Calculated properties

Crystal, Symmetry, System, Theory, Remark, Result
Nb2Cu3Si, "P6_3/mmc, #194", "point defect Cr_Nb, site fraction 1/12", HSE06, -, mean density of states in a window of roughly ±0.4 eV centred on E_F 0.469 states/eV per atom; spin polarisation in the vicinity of the Fermi level -5.77 %; net spin magnetic moment per cell 4.108 μ_B; largest on-site spin moment 3.918 μ_B
ordered NbAs0.25P0.75, "Pmm2, #25", "neutral point defect V_As (site 1 of 2), 32-atom supercell", r2SCAN, -, average outward displacement of the defect's nearest neighbors -0.010 angstrom; maximum host-atom displacement 0.060 angstrom
ZrSn2Se6, -, "point defect Sb_Se in a sheet, site fraction 1/24", MS1, -, theoretical largest spacing between adjacent energy levels near the Fermi level 0.353 eV; theoretical highest occupied to lowest unoccupied eigenvalue gap 0.000 eV
Ca2Ag (10-10) surface, "P-62m, #189", thickness t = 7.1 Å, r2SCAN+SOC, doubtful, mean density of states in a window of roughly ±0.2 eV centred on E_F 0.857 states/eV per atom
Mg2Si (dimagnesium silicide), "P-62m, #189", "point defect Al_Si (site 2 of 2), site fraction 1/18", PBEsol, -, unit-cell parameter a 7.077 angstrom; lattice parameter c 4.037 angstrom; average distance from the dopant site to its 9 nearest neighbors 2.947 angstrom; change in cell volume per atom 0.628 %
Ge3S2I2, C2/m, -, rVV10, without LO-TO splitting, ω_max(Γ) 248 cm-1
Hf4Bi7Sb, I-42m, -, r2SCAN, doubtful, mean density of states in a window of roughly ±0.4 eV centred on E_F 0.337 states/eV per atom
α-copper indium selenide, -, "point defect Mn_Cu, site fraction 1/8", r2SCAN, "doubtful: the moment doesn't fit the electron count, so bands are partly filled on this k-mesh", net spin magnetic moment per cell 4.831 μ_B; largest on-site spin moment 4.324 μ_B
Ni3In4, "C2/m, #12", -, PBEsol, -, enthalpy of formation -0.13 eV atom⁻¹
W2TiMoS8, "P3m1, #156", "point defect Bi_Mo, site fraction 1/4", BEEF-vdW, -, mean density of states in a window of roughly ±0.4 eV centred on E_F 0.249 states/eV per atom
KAsSeO6 (11-20) surface, "P312, #149", thickness t = 7.3 Å, HSE06, -, theoretical minimum vertical band gap 4.219 eV
Mg2TaN3 (110) surface, "C2/c, #15", thickness t = 9.9 Å, r2SCAN+SOC, doubtful: it includes the strain energy of another functional's geometry, γ_surf 1.61 J/m²
YScCr2O8 (100) surface, "I-4m2, #119", thickness t = 6.9 Å, PET-OMat-S (machine-learned potential), -, γ_surf 0.38 J/m²
Ga3AlBAs5 (010) surface, "Cm, #8", thickness t = 3.9 Å, HSE06, -, mean nearest-neighbour distance 2.240 angstrom; z_max − z_min of the slab's atomic positions 2.932 angstrom; minimum atomic pair distance r_min 1.980 angstrom
Ba3Mg6CuAg2In3, Fmm2, -, SOGGA, -, mean density of states in a window of roughly ±0.4 eV centred on E_F 0.663 states/eV per atom
VPd3, "Pm-3m, #221", "point defect Ag_V, site fraction 1/8", r2SCAN+D3(BJ)-ATM, -, mean density of states in a window of roughly ±0.4 eV centred on E_F 0.896 states/eV per atom; spin polarisation in the vicinity of the Fermi level 46.06 %; largest on-site spin moment 1.774 μ_B